Calculated properties

Crystal, Symmetry, Case, Theory, Remark, Result
Ge, -, "cobalt at an interstitial site (Coᵢ), at the measured lattice, charge +1, spin 1, about Td symmetry, nucleus: Ge with 4 Ge at 2.45 Å, 4.69 Å from the atom with the most spin, mean of 12 alike", r2SCAN on HSE06 geometries, -, net spin on the atom (in its Voronoi cell) 0.008 electrons
BN, "F4̄3m, #216", "iron-on-boron substitution (Fe_B), net spin moment: 4 μB for charge +1, 5 μB for charge 0, metastable defect configuration for charge +1", DD-r2SCAN, a lower electronic state was found; such values missed their lab check, emission width at 0 K (electron capture at charge +1) 0.56 eV
the reactant complex of the gas-phase abstraction Cu(iPr-amd) + Cl → Cu(CH3CH(CH3)NC(CH2)NCH(CH3)CH3) + HCl, -, "doublet; iPr-amd: N,N'-diisopropylacetamidinate", ωB97X-D3(BJ), -, C-H distance (bond that the reaction breaks) 1.10 Å; C-H Mayer bond order (bond that the reaction breaks) 0.94; Cl-H distance (bond that the reaction forms) 6.04 Å; Cl-H Mayer bond order (bond that the reaction forms) 0.00
H at an interstitial site in amorphous In-Sn oxide (In:Sn = 9:1 at. ratio), -, mean value over samples, HSE06 (relaxed in HSE06) + transition-state theory with r2SCAN prefactors, "a learned potential made the glass; the activation energy is too high, to judge by measurements on In-Ga-Zn oxides", "log10 of the defect's diffusivity in cm²/s (at 100 °C, Fermi level at the conduction band minimum, with trapping at charge -1) -17.3; log10 of the defect's diffusivity in cm²/s (at 200 °C, Fermi level at the conduction band minimum, with trapping at charge -1) -13.9; log10 of the defect's diffusivity in cm²/s (at 300 °C, Fermi level at the conduction band minimum, with trapping at charge -1) -11.7; log10 of the defect's diffusivity in cm²/s (at 400 °C, Fermi level at the conduction band minimum, with trapping at charge -1) -10.2"
an extra Ti atom in hydrogenated amorphous silicon carbonitride (SiCN:H) with 21% H, -, "charge +4, Fermi level at mid-gap, mean over cells' lowest sites", DD-PBE0 on r2SCAN geometries, not checked against measurements; the glass is a bond-switching model; the guest binds to a flaw of the glass in some cells; the glass settled further in some cells, solution energy (against a free Ti atom) -1.20 eV
gallium arsenide (GaAs), -, "tantalum at an interstitial site (Taᵢ), charge +1, spin 1, about C3v symmetry, nucleus: Ga with 4 As at 2.39 to 2.61 Å and 1 Ta at 2.52 Å, 2.52 Å from the atom with the most spin", PBEsol on HSE06 geometries, the isotropic part lacks core polarization, isotropic ⁶⁹Ga hyperfine coupling a -85.9 MHz; axial ⁶⁹Ga hyperfine coupling b (A∥ = a + 2b) 0.36 MHz
the gas-phase ligand exchange NbBr5 + SiH(CH3)3 → NbHBr4 + SiBr(CH3)3, -, -, PW6B95-D3(BJ)//ωB97X-D3(BJ), not checked against measurements, reaction enthalpy at 298 K -7.3 kJ/mol
intermediate in the aqueous oxidation of the Si-Si bond of SiH(SiH3)(OH)-SiH3 (a cluster model of silicon) by H2O2 with HCl, -, "3 further explicit waters, etchant at 1 mol/L, its parts already together, multistep oxidation; at this point: adduct", B3LYP-D4/C-PCM, -, Si-Si distance (bond to the leaving group) 2.343 Å
monoclinic HfO₂, "P2₁/c, #14", "vacancy–hydrogen complex (V_Hf–Hᵢ), net spin moment: 0 μB for charge +1, 1 μB for charge 0, metastable defect configuration for charge 0", DD-r2SCAN, "a lower electronic state was found; the carrier changes its orbital on the way; one vibration describes it poorly; such barriers missed their lab check, and real ones can be far lower", Marcus capture barrier (electron capture at charge +1) 0.13 eV
YAG (Y3Al5O12), Ia-3d, P on Y's site, DD-RSH-CAM, -, lowest stable charge -2 e
bare rutile TiO2(110), -, "surface Ti atom (bonded to 5 O, and to Cl of the adsorbate; 0.9 Å below the adsorbate-free surface's top heavy atom) beside reacted MoO2Cl2 (split into ClMoO2 (on O and Ti) and Cl (on Ti)), coverage 0.87 per nm²", r2SCAN ΔSCF on r2SCAN+rVV10 geometries, "its lab check passed, but had no case like this; its calibration, in a metal, may not carry over; other products may be lower; less sure, as electrons probably drifted into a level that the hole pulls down; less sure for a transition metal in a compound", "core-level Ti 2p3/2 binding energy (from the vacuum level of the adsorbate-free surface, calibrated to one measured line) 463.92 eV"
shorted capacitor of polar (Pca21) Hf0.5Zr0.5O2 (001) on Ti-ended TiN(111) and under Au(111), -, "8 cation planes thick, ordered alloy, rock-salt TiN and fcc Au strained to fit the film, abrupt single-domain model, polarization counted from cubic fluorite", PBEsol on r2SCAN+rVV10 geometries, not checked against measurements; an electrode reconstructed, difference between the polarities in the two interfaces' mean electron barrier (polarized up minus down) 0.91 eV; energy difference between the polarities (polarized up minus down) -1.62 J/m²